Calculated properties

When tetragonal LaMnAlO$_{4}$ [I4mm] is calculated with r2SCAN+U, the formation energy from the elements is -3.04 eV/atom. We ran r²SCAN on monoclinic Al$_{2}$WO$_{5}$ [C2] and found that its formation energy from the elements is -2.80 eV/atom. When triclinic Fe$_{5}$O$_{8}$ [P-1] is calculated with r2SCAN+U, the formation energy from the elements is -1.56 eV/atom. We ran r²SCAN on orthorhombic LuReN$_{3}$ [Pnma] and found that its formation energy from the elements is -0.85 eV/atom. We ran r2SCAN+rVV10 on orthorhombic RuO(NO$_{3}$)$_{2}$ [Immm] and found that its formation energy from the elements is -0.50 eV/atom. When monoclinic Ti$_{2}$CO$_{2}$ [P2$_{1}$/m] is calculated with r2SCAN+rVV10, the formation energy from the elements is -2.35 eV/atom. We ran r²SCAN on orthorhombic Sm$_{16}$AsS$_{15}$ [Pmmm] and found that its formation energy from the elements is -2.29 eV/atom. When triclinic Li$_{5}$Ca$_{3}$GeN$_{5}$ [P1] is calculated with r²SCAN, the formation energy from the elements is -0.69 eV/atom.